Q: What does PW6B95-D3(BJ)//ωB97X-D3(BJ) give for the gas-phase reaction RuOF4 + HI → RuOF3I + HF (remark: the same calculation in ωB97M-V missed its lab check on activation energies; part of the path wasn't followed, so the barrier may be higher)?
A: The enthalpy of activation at 298 K (singlet pathway, from separated reactants) is 38.4 kJ mol⁻¹.

Q: What does PBEsol ΔSCF on r2SCAN+rVV10 geometries give for a Cl atom (in Cl2Si; bonded to Si; one of 2 alike) of the adsorbed product of the step SiCl3* → SiCl2* + Cl* (earlier: Si2Cl6 dissociates at its bond to SiCl3; SiCl3 = trichlorosilyl) on bare m-ZrO2(-111) surface (adsorbed at an areal density of 0.75/nm²) (remark: its lab check passed, but had no case like this; the product may have lower forms)?
A: The BE(Cl 2p3/2) relative to E_vac of the surface prior to adsorption (single-line experimental calibration) is 204.44 eV.

Task: estimate the r2SCAN result for a regular Ge-Ge bond with 2 added H in the interfacial region of GeO2 on Ge(001) (z = 1.1 Å into Ge, with z = 0 at interface 1) (remark: one site in one model; shallow levels aren't counted).
Answer: stable charge state throughout the Ge band gap 0.00 e

Q: What does HISS give for near-interfacial H_i defect in an a-Y2O3/a-SiO2 stack (1.3 Å from interface 1 in a-SiO2, bonded to 1 O for q = +1 and to 1 Si for q = -1) (remark: one site in one model; includes a wider rearrangement of the stack; not converged with the cell's size; the same calculation in HSE06 missed its lab check)?
A: The ε(+1/-1) − E_VBM, a-Y2O3 is 3.69 eV.

Q: What does r2SCAN+rVV10//rev-vdW-DF2 give for Ni(tmeda)(C2H5)Cl adsorbed on Al-terminated NiAl(100) (tmeda: tetramethylethylenediamine) (remark: the same calculation in rev-vdW-DF2 missed its lab check; a bond is so stretched that an adsorbate may be little more than its pieces; a pose with a barely broken bond is lower; some starts fell apart, so it may be short-lived)?
A: The ΔE_f (vs. Ni(s), CH4(g), NH3(g), HCl(g), H2(g)) is 5.31 eV.

Task: estimate the binary-encounter-Bethe (BEB) theory on G0W0 levels//ωB97X-D3(BJ) result for gaseous BiH (name: bismuth monohydride) (remark: not checked against measurements).
Answer: σ_ion (total, electron impact, 70 eV) 5.67 Å², σ_ion (total, electron impact, 100 eV) 5.02 Å², σ_ion (total, electron impact, 200 eV) 3.49 Å², σ_ion (total, electron impact, 500 eV) 1.85 Å² and σ_ion (total, electron impact, 1000 eV) 1.08 Å²

Q: What does PBEsol on rescaled r2SCAN geometries give for one P atom captured by the Co monovacancy in cubic cobalt disilicide (CoSi2) [Fm-3m, cubic] (P adjacent to 8 Si, relative to the defect-free crystal and gas-phase P2, pure Co as reservoir for the removed Co) (remark: not checked against measurements)?
A: The solution energy without ZPE correction is 0.44 eV and the ZPE-corrected solution energy (ZPE from r2SCAN) is 0.46 eV.

Task: estimate the PBE0-D3(BJ)/SMD//B3LYP-D4 with no outer waters result for the aqueous conversion of [Hg(NH2OH)2(H2O)3]²⁺ (distorted square pyramidal, singlet, ligand bound by 2 amine N, protonated at O on N ×2) to [Hg(NH2OH)2(H2O)]²⁺ (T-shaped, singlet, ligand bound by 2 amine N, protonated at O on N ×2) (balanced by liquid water; ligand, in any protonation state: hydroxylamine) (remark: not checked against measurements).
Answer: standard Gibbs energy change (ΔG°, 25 °C) 13.5 kJ mol⁻¹

Q: What does r2SCAN + T-matrix give for As on Ga's site in beta-Ga2O3 [C2/m] (octahedral Ga site, neutral) (remark: not checked against measurements)?
A: The lowest-lying phonon scattering resonance frequency, phase-shift derived, sharp or broad is 5.8 THz.

Q: What does ωB97X-D3(BJ) give for gaseous Ti(NMe2)3(SMe)⁺ (doublet, cation of: tris(dimethylamido)(methanethiolato)titanium)?
A: The Ti Hirshfeld charge is 0.47 e, the min. Hirshfeld charge, single NMe2 ligand is 0.07 e, the maximum dimethylamido ligand charge (Hirshfeld) is 0.39 e, the Hirshfeld charge on the methanethiolato ligand is -0.02 e, the Hirshfeld ρ_s(Ti) is -0.06 and the lowest spin population (Hirshfeld) on an individual dimethylamide ligand is 0.01.

Q: What does r2SCAN give for one F atom captured by the Mo monovacancy in orthorhombic molybdenum mononitride (MoN) [Pnma, orthorhombic] (F at Mo vacancy, 2 Mo and 3 N neighbours, host N displaced off lattice sites, vacancy formation included, F from HF releasing H2, elemental Mo reference) (remark: not checked against measurements; the defect's cell may have distorted, which slightly raises its energy)?
A: The solution energy without ZPE correction is 3.25 eV and the ZPE-corrected solution energy is 3.21 eV.

Q: What does r2SCAN+rVV10 give for the band of the O-H stretch of hydrogen-bonded OH bonded to Si (2 modes per cell) at the reacting site after the step Hf-O-H* + SiH(NMe2)3 → Hf-O-SiH(NMe2)2* + HNMe2 (earlier: HfCl4 binds at O-H and loses Cl as HCl, then H2O replaces the grafted group's Cl with OH, releasing HCl (three times)) on α-cristobalite SiO2(101) slab bearing 4.9 single silanols (≡Si-OH) per square nanometer of surface (supercell cross-section 1.6 nm²) (remark: such values missed their lab check in r2SCAN+rVV10; the product may have lower forms; rough for a hydrogen-bonded group)?
A: The ν_anh (Morse estimate) is 2898 cm-1.

Task: estimate the r2SCAN with semicore states result for an In atom (bonded to 6 O at 2.06 to 2.32 Å) in amorphous indium gallium zinc oxide with an atomic ratio of In:Ga:Zn = 3:1:1 (quenched structure 6, no defects) (remark: such values missed their lab check, which had only other elements; a learned potential made the glass).
Answer: ¹¹⁵In quadrupolar coupling constant C_Q -323 MHz

Q: What does r2SCAN-D4/SMD//B3LYP-D4 with no outer waters give for the aqueous equilibrium [Hg(C2O4)(H2O)3] + C2O4²⁻ ⇌ [Hg(C2O4)2(H2O)2]²⁻ + H2O (ligand, in any protonation state: oxalate) (remark: the same calculation in ωB97M-V/SMD missed its lab check; the method's mean absolute error on like measurements is 10.1 log units)?
A: The log K for binding at 25 °C is 10.6.

Task: estimate the r2SCAN with HSE06 band edges result for a nickel dopant on an indium site (NiIn) in tetragonal ordered In0.5Al0.5P [P-4m2, tetragonal] (remark: this method missed its lab check on levels).
Answer: zero-phonon transition energy for electron capture by the q = 0 defect 1.50 eV, E_rel (e⁻ capture at q = 0) 0.24 eV, average phonon energy ⟨ħω⟩ for electron trapping at a defect of charge 0 32 meV, Huang–Rhys factor (lower bound) for electron capture in the 0 charge state 7.5, classical barrier for electron capture by multiphonon emission at a center of charge 0 1.69 eV and emission FWHM at 300 K for electron capture in charge state 0 0.28 eV

Task: estimate the r2SCAN+rVV10 result for an N atom (in a molecule with no bond to the surface; bonded to 2 C and Sn; accepting an H bond from N; one of 4 alike) of intact adsorbed Sn(NMe2)4 on (0001)-oriented β-Si3N4 with surface concentrations of 6.0 × 10¹⁴ NH2/cm² and 6.0 × 10¹⁴ NH/cm² (adsorbed at an areal density of 0.67/nm²).
Answer: N-C bond distance 1.45 Å, N-Sn bond distance 2.02 Å, r(H···A) as hydrogen-bond acceptor from N–H 2.18 Å and height relative to the topmost heavy atom of the surface before adsorption 2.9 Å

Task: estimate the optB88-vdW//rev-vdW-DF2 result for the reaction NiCp(NO)* → Ni(NO)* + (Cp)* on Si-terminated NiSi2(111) precovered with 7.8 Cl per nm² (1.15 nm² cell) (remark: the same calculation in rev-vdW-DF2 missed its lab check on clean surfaces' barriers; the surface itself rearranges; the layer rearranges into a higher form than its reference, and a lower one may exist; any barrier to entering the layer is left out; only an estimate, as no saddle converged).
Answer: E_TS − E(gas-phase reactant) 0.42 eV

Task: estimate the PBEsol result for an antimony adatom on iridium (111) (remark: the same calculation in r2SCAN+rVV10 missed its lab check on barriers).
Answer: lowest hopping diffusion barrier 0.301 eV

Q: What does HSE06 give for Cd on Ge's site in rutile GeO2 [P42/mnm] (charge 0, spin 1, about D2h symmetry, nucleus: Ge with 6 O at 1.87 to 1.89 Å, 3.46 Å from the atom with the most spin, mean of 4 alike) (remark: the isotropic part lacks core polarization)?
A: The smallest-magnitude principal value of the ⁷³Ge hyperfine tensor is 2.89 MHz, the principal HFCC A(⁷³Ge), intermediate in magnitude is 3.11 MHz and the germanium-73 hyperfine interaction along the principal axis of strongest coupling is 3.13 MHz.

Task: estimate the transition-state theory on PBE0-D3(BJ) result for the gas-phase reaction Sc(OtBu)3 + NH3 → Sc(NH2)(OtBu)2 + tBuOH (remark: not checked against measurements; the saddle lies below the separated products; the reactants first form a complex; the barrier from the reactants' complex may be much higher).
Answer: decadic logarithm of the rate per molecule (s⁻¹) at T = 200 °C with 100 Pa of the co-reactant -0.6, decadic logarithm of the rate per molecule (s⁻¹) at T = 300 °C with 100 Pa of the co-reactant 0.9 and decadic logarithm of the rate per molecule (s⁻¹) at T = 400 °C with 100 Pa of the co-reactant 2.0

Q: What does r2SCAN+rVV10//rev-vdW-DF2 give for solid Cr(C10H14O)(CO)3 (C10H14O has SMILES CCOCCc1ccccc1) (molecular crystal, space group P21/c, 4 formula units per primitive cell) (remark: the same calculation in rev-vdW-DF2 missed its lab check on differences between like compounds; melting and decomposition are ignored)?
A: The log10(p_vap/Pa) at 25 °C is -5.6, the log10(p_vap/Pa) at 100 °C is -1.1, the log10(p_vap/Pa) at 150 °C is 1.1, the log10(p_vap/Pa) at 200 °C is 2.7 and the sublimation temperature at 1 Torr vapor pressure is 454 K.

Q: What does r2SCAN give for an O atom (neighbours Ga at 1.87 Å (which has 4 O), Ga at 1.90 Å (5 O), Ga at 2.15 Å (3 O); 3.08 Å from the defect) at an O vacancy holding one H (charge -1; as H on metal; the missing O was bonded to 3 Ga; nearest metals Ga at 1.8 Å, Ga at 1.8 Å, Ga at 2.0 Å, Ga at 3.3 Å and Ga at 3.6 Å) in amorphous In-Ga-O with In:Ga = 1:5 (remark: such values missed their lab check; a learned potential made the glass; metals trap two of the electrons, and in HSE06 such forms are almost never as stable as charge +1)?
A: The ¹⁷O quadrupole coupling C_Q (eQV_zz/h) is 6.19 MHz and the electric field gradient asymmetry parameter is 0.17.

Q: What does PBE0-D3(BJ)//ωB97X-D3(BJ) give for the encounter complex in the gas-phase protolytic reaction of ScClF2 with HF yielding ScF3 and HCl (2S+1 = 1) (remark: not checked against measurements)?
A: The 298 K enthalpy referenced to the isolated reactants is -77.5 kJ mol⁻¹.

Task: estimate the r2SCAN result for a strontium dopant on a scandium site (SrSc) in monoclinic ordered Sc0.125Al0.875N [Cm, monoclinic] (alloy with ordered site occupancies) (remark: the spin is unsure).
Answer: no. of unpaired e⁻ (charge +1) 2, no. of unpaired e⁻ (charge 0) 1 and no. of unpaired e⁻ (charge -1) 0.0